Simulation summary

Within MACE-MPA-0 (machine-learned potential), the point defect Hᵢ⁰ in alpha-lithium metaaluminate (28-atom cell, from the pure elements) is found to have an energy of formation of 2.20 eV.
The point defect V_Te⁰ (6-fold site) in a sheet of Bi₂Te₃ (bismuth(III) telluride) (35-atom cell, Bi-rich) was studied in PET-OMat-S+D3(BJ) (machine-learned potential), where its energy of formation equals 1.91 eV.
Within DFT-PBEsol, the point defect Pb_Hf⁰ in Hf₂ZrMoPb₂ (space group C2/m, No. 12) (36-atom cell, from the pure elements) is found to have an energy of formation of 1.82 eV.
The point defect v_Ta⁰ in C15 TaV₂ (space group Fd3̄m, No. 227) (24-atom cell, Ta-rich) was studied in DFT-PBEsol, where its energy of formation equals 5.68 eV.
Within DFT-PBEsol, the point defect V_O⁰ in rutile germanium oxide (space group P4₂/mnm, No. 136) (24-atom cell, Ge-rich) is found to have an energy of formation of 2.04 eV.
The point defect V_Sn⁰ (site 2 of 2) in TiSn₃O₈ (space group Cmmm, No. 65) (24-atom cell, from the pure elements) was studied in DFT-PBEsol, where its energy of formation equals 11.18 eV.
Within DFT-PBEsol, the point defect Mo_Ta⁰ in TaMo₃N₄ (space group P6̄m2, No. 187) (32-atom cell, from the pure elements) is found to have an energy of formation of 1.05 eV.
The point defect V_Zn⁰ (site 2 of 2) in Hg₂ZnTe₃ (space group P1, No. 1) (24-atom cell, from the pure elements) was studied in PET-OMAD-S (machine-learned potential), where its energy of formation equals 1.89 eV.
Within PET-OMat-S (machine-learned potential), the point defect V_Se⁰ in wurtzite magnesium selenide (36-atom cell, Mg-rich) is found to have an energy of formation of 1.51 eV.
The point defect C_Si⁰ in wurtzite silicon carbide (under -0.75% of biaxial strain in the (0001) plane, 36-atom cell, C-rich) was studied in RPBE (remark: doubtful: it includes the strain energy of another functional's geometry), where its energy of formation equals 2.63 eV.
Within DFT-PBE, the point defect V_Al⁰ (next to 9 Al and 5 Ru) in Ru₂Al₃ (space group I4/mmm, No. 139) (45-atom cell, Ru-rich) (remark: doubtful: it includes the strain energy of another functional's geometry) is found to have an energy of formation of 1.45 eV.
Within DFT-PBE, the point defect V_O⁰ in rutile-type silicon dioxide (24-atom cell, Si-rich) (remark: doubtful: it includes the strain energy of another functional's geometry) is found to have an energy of formation of 2.26 eV.
Within DFT-PBEsol, the point defect Zrᵢ⁰ in ZrO₂ (zirconium oxide) (space group P4₂/nmc, No. 137) (48-atom cell, O-rich) is found to have an energy of formation of 13.15 eV.
The point defect V_S⁰ in a sheet of TaS₂ (tantalum(IV) sulfide) (36-atom cell, S-rich) was studied in DFT (r2SCAN) (remark: doubtful), where its energy of formation equals 2.02 eV.
Within PET-MAD-S 1.6 (machine-learned potential), a neutral Se vacancy (site 2 of 3) in NbWSSe3 (space group P3m1) (24-atom cell, from the pure elements) (remark: doubtful: it includes the strain energy of another functional's geometry) is found to have an energy of formation of 3.57 eV.
The point defect V_Te⁰ (next to 3 Bi and 3 Ge) in GeBi₂Te₄ (space group R3m, No. 160) (28-atom cell, from the pure elements) was studied in rVV10, where its energy of formation equals 1.73 eV.